{"compound": "tetragonal MgCdSe2", "space_group": "I-42d", "method": "r2SCAN+rVV10", "rms atomic displacement of magnesium per Cartesian direction at 298 K [Å]": 0.127, "rms atomic displacement of cadmium per Cartesian direction at 298 K [Å]": 0.138, "rms atomic displacement of selenium per Cartesian direction at 298 K [Å]": 0.120}
{"compound": "rhombohedral Cu3VTeS3", "space_group": "R3m", "method": "r2SCAN", "rms atomic displacement of copper per Cartesian direction at 298 K [Å]": 0.111, "rms atomic displacement of vanadium per Cartesian direction at 298 K [Å]": 0.079, "rms atomic displacement of tellurium per Cartesian direction at 298 K [Å]": 0.096, "rms atomic displacement of sulfur per Cartesian direction at 298 K [Å]": 0.095}
{"compound": "stannite Cu2HgSnSe4", "method": "r2SCAN", "rms atomic displacement of copper per Cartesian direction at 298 K [Å]": 0.143, "rms atomic displacement of mercury per Cartesian direction at 298 K [Å]": 0.155, "rms atomic displacement of tin per Cartesian direction at 298 K [Å]": 0.105, "rms atomic displacement of selenium per Cartesian direction at 298 K [Å]": 0.112}
{"compound": "rhombohedral Cr4SnSe8", "space_group": "R-3m", "method": "r2SCAN", "rms atomic displacement of chromium per Cartesian direction at 298 K [Å]": 0.107, "rms atomic displacement of tin per Cartesian direction at 298 K [Å]": 0.119, "rms atomic displacement of selenium per Cartesian direction at 298 K [Å]": 0.107}
{"compound": "NaHoGeO4", "space_group": "Pnma", "method": "r2SCAN", "rms atomic displacement of sodium per Cartesian direction at 298 K [Å]": 0.109, "rms atomic displacement of holmium per Cartesian direction at 298 K [Å]": 0.068, "rms atomic displacement of germanium per Cartesian direction at 298 K [Å]": 0.069, "rms atomic displacement of oxygen per Cartesian direction at 298 K [Å]": 0.088}
{"compound": "rhombohedral Bi4Te3S3", "space_group": "R3m", "method": "r2SCAN+rVV10", "rms atomic displacement of bismuth per Cartesian direction at 298 K [Å]": 0.117, "rms atomic displacement of tellurium per Cartesian direction at 298 K [Å]": 0.109, "rms atomic displacement of sulfur per Cartesian direction at 298 K [Å]": 0.112}
{"compound": "4H-tin diselenide", "method": "r2SCAN+rVV10", "rms atomic displacement of tin per Cartesian direction at 298 K [Å]": 0.110, "rms atomic displacement of selenium per Cartesian direction at 298 K [Å]": 0.110}
{"compound": "cubic MnSc2O4", "space_group": "Fd-3m", "method": "r2SCAN+U", "rms atomic displacement of manganese per Cartesian direction at 298 K [Å]": 0.076, "rms atomic displacement of scandium per Cartesian direction at 298 K [Å]": 0.068, "rms atomic displacement of oxygen per Cartesian direction at 298 K [Å]": 0.072}
{"compound": "tetragonal BaSr2AlO4F", "space_group": "I4/mcm", "method": "r2SCAN", "rms atomic displacement of barium per Cartesian direction at 298 K [Å]": 0.082, "rms atomic displacement of strontium per Cartesian direction at 298 K [Å]": 0.074, "rms atomic displacement of aluminum per Cartesian direction at 298 K [Å]": 0.066, "rms atomic displacement of oxygen per Cartesian direction at 298 K [Å]": 0.092, "rms atomic displacement of fluorine per Cartesian direction at 298 K [Å]": 0.093}
{"compound": "monoclinic TaW3", "space_group": "P2/m", "method": "r2SCAN", "rms atomic displacement of tantalum per Cartesian direction at 298 K [Å]": 0.047, "rms atomic displacement of tungsten per Cartesian direction at 298 K [Å]": 0.047}
{"compound": "tetragonal MgCdZn2S4", "space_group": "I-42m", "method": "r2SCAN", "rms atomic displacement of magnesium per Cartesian direction at 298 K [Å]": 0.107, "rms atomic displacement of cadmium per Cartesian direction at 298 K [Å]": 0.116, "rms atomic displacement of zinc per Cartesian direction at 298 K [Å]": 0.109, "rms atomic displacement of sulfur per Cartesian direction at 298 K [Å]": 0.098}
{"compound": "RuAl2", "space_group": "Fddd", "method": "r2SCAN", "rms atomic displacement of ruthenium per Cartesian direction at 298 K [Å]": 0.054, "rms atomic displacement of aluminum per Cartesian direction at 298 K [Å]": 0.069}
{"compound": "triclinic In2CrTiF8", "space_group": "P-1", "method": "r2SCAN+U+rVV10", "rms atomic displacement of indium per Cartesian direction at 298 K [Å]": 0.155, "rms atomic displacement of chromium per Cartesian direction at 298 K [Å]": 0.089, "rms atomic displacement of titanium per Cartesian direction at 298 K [Å]": 0.092, "rms atomic displacement of fluorine per Cartesian direction at 298 K [Å]": 0.126}
{"compound": "rhombohedral LiDySe2", "space_group": "R-3m", "method": "r2SCAN", "rms atomic displacement of lithium per Cartesian direction at 298 K [Å]": 0.202, "rms atomic displacement of dysprosium per Cartesian direction at 298 K [Å]": 0.094, "rms atomic displacement of selenium per Cartesian direction at 298 K [Å]": 0.094}
{"compound": "hexagonal CaMg2", "space_group": "P6_3/mmc", "method": "r2SCAN", "rms atomic displacement of calcium per Cartesian direction at 298 K [Å]": 0.119, "rms atomic displacement of magnesium per Cartesian direction at 298 K [Å]": 0.121}
{"compound": "ferroelastic lead phosphate", "method": "r2SCAN+rVV10", "rms atomic displacement of lead per Cartesian direction at 298 K [Å]": 0.126, "rms atomic displacement of phosphorus per Cartesian direction at 298 K [Å]": 0.095, "rms atomic displacement of oxygen per Cartesian direction at 298 K [Å]": 0.129}